DFT results

- isolated slab with 5 metal-atom layers built from bulk P21/c ZrO2 in the (-111) orientation, O adatoms bound as peroxide, 1 per 44 Å² on each surface: r2SCAN+rVV10 (remark: not checked against measurements) surface formation energy (mean of both faces, relative to the crystal and free O2 at 0 K) 1.41 J m-2, total energy referenced to the bulk monoclinic (P21/c) crystal and isolated O2 molecules at T = 0 K 390.9 meV per cation, adsorption energy per O atom as peroxide, relative to the bare film and O2 (negative if favorable) 0.135 eV, size of the vacuum-level shift from one face to the other 0.00 eV, ΔIP vs. bare film (bulk VBM reference, mean of both surfaces) 0.21 eV
- Pca2_1 HfO2 (011) slab in vacuum (4 cation layers), spontaneous polarization along c, positive termination gains 1 F⁻ and negative termination has 1 O swapped for F, both per 37 Å²: LDA on r2SCAN+rVV10 geometries (remark: not checked against measurements) surface formation energy (mean of both faces, relative to the crystal and free HF and H2O at 0 K) 1.04 J m-2, excess energy over the bulk monoclinic (P21/c) polymorph and free HF and H2O molecules at 0 K 651.7 meV per cation, energy of the parent bulk crystal relative to the bulk monoclinic (P21/c) phase 48.6 meV per cation, reaction energy per pair of surface charges added to the bare film, consuming HF and releasing H2O (negative = favorable) -4.437 eV, vacuum level of the positively polarized surface relative to the negatively polarized surface 1.74 eV
- isolated slab with 8 metal-atom layers built from bulk P21/c Hf0.5Zr0.5O2 in the (110) orientation, alternate-plane Hf/Zr ordering, with in-plane lattice relaxation, areas of the bulk-truncated slab, bare surfaces: PBEsol on r2SCAN+rVV10 geometries (remark: not checked against measurements) surface formation energy (mean of both faces) 1.42 J m-2, E − E(bulk monoclinic P21/c) 423.1 meV per cation, energy of the parent bulk crystal relative to the bulk monoclinic (P21/c) phase 0.1 meV per cation, size of the vacuum-level shift from one face to the other 0.01 eV
- substrate-free alpha-Al2O3 film (R-3c corundum) with (0001) orientation and 8 layers of cations, 1 oxygen per 20 Å² of each face exchanged for 2 fluorine apiece, indices for lattice parameters 4.8, 4.8 and 13.0 Å: PBEsol on r2SCAN+rVV10 geometries (remark: not checked against measurements) surface formation energy (mean of both faces, relative to the crystal and free HF and H2O at 0 K) 0.15 J m-2, energy relative to the bulk α (corundum, R-3c) phase and free HF and H2O at 0 K 23.3 meV per cation, oxygen-to-fluorine substitution energy of the bare film per O replaced by 2 F (reactant HF, byproduct H2O, negative if favorable) -2.073 eV, size of the vacuum-level shift from one face to the other 0.00 eV
- NiAl in Pm-3m, (100) surface, outer planes as cut: Al/Ni/Al/Ni at depths of 0.0/1.4/2.9/4.3 Å: optB88-vdW//rev-vdW-DF2 (remark: not checked against measurements) surface formation energy (at mid-range chemical potentials) 2.14 J m-2
- a free-standing (001) film of 6 cation layers cut from β (C2/m) Ga2O3, indexed on a 12.2 × 3.0 × 5.8 Å cell, bare: one-shot HSE06 on r2SCAN+rVV10 orbitals and geometries (remark: not checked against measurements) surface formation energy (mean of both faces) 1.45 J m-2, energy relative to the bulk β (C2/m) phase 280.4 meV per cation
- a free-standing (11-20) film of 3 cation layers cut from wurtzite (P63mc) AlN, bare: r2SCAN on r2SCAN+rVV10 geometries (remark: not checked against measurements) surface formation energy (mean of both faces) 2.63 J m-2, energy referenced to the bulk hexagonal wurtzite (P63mc) crystal 1461.0 meV per cation, size of the vacuum-level shift from one face to the other 0.00 eV
- Ir in Fm-3m, (301) surface, unreconstructed, vicinal to (100): PBEsol (remark: not checked against measurements) surface formation energy 3.53 J m-2
- RuAl (ruthenium aluminide) in Pm-3m, cubic, (5 5 -1)-oriented surface, unreconstructed, vicinal to (110), most stable step-edge termination (PBEsol, mid-range chemical potentials), lowest-coordinated atom 7-fold Al, excess of 0.5 Al atoms per period relative to bulk plus terraces: r2SCAN+rVV10 on rescaled PBEsol geometries (remark: not checked against measurements) surface formation energy (chemical potentials midway between the pure elements' limits) 2.74 J m-2